Computed values

| Crystal | Space group | Case | Functional | Remark | Result |
|---|---|---|---|---|---|
| ordered Sn2.25Si0.75O4 | C222 | -3% biaxial strain in the (001) plane | r2SCAN+rVV10 | doubtful | me* 0.46 m_0 |
| 19H-SiC | P3m1 | +3% uniaxial strain along [0001] | PBEsol | - | average transverse strain -0.242 % |
| CrSe | F-43m | - | LDA | - | net magnetic moment μ 2.00 μ_B/atom |
| BaCuRuAs2 (barium copper ruthenium arsenide) | I-4m2 | +3% uniaxial strain along [001] | PBEsol | - | DOS near EF (about ±0.2 eV) 0.774 states/eV per atom |